{"formula": "β-SiC", "xc": "PBEsol (partly with r²SCAN force constants) + Boltzmann transport (3- and 4-phonon scattering)", "remark": "only informally compared with measurements", "isotopically pure lattice thermal conductivity at 300 K [W/mK]": 562}